{"formula": "a-InGaZnO4 at a low density of 4.75 g/cm³", "case": "Ga atom (neighbours O at 1.81, 1.82 and 1.87 Å; nearest metal In at 2.81 Å; 1.85 Å from the defect) with the most spin in its sphere at an O vacancy (charge +1; the missing O was bonded to 2 In and 1 Ga; nearest metals Ga at 1.8 Å, In at 2.1 Å, Zn at 3.3 Å, In at 3.5 Å and In at 3.7 Å)", "xc": "HSE06 on r2SCAN geometries", "remark": "a learned potential made the glass; this form is never the stable one in HSE06", "s-orbital spin population in the atom's PAW sphere [electrons]": 0.054, "p contribution to the atom's net spin in its projector augmented-wave (PAW) sphere [electrons]": 0.078, "nd↑ − nd↓ in the atom's PAW sphere [electrons]": 0.015}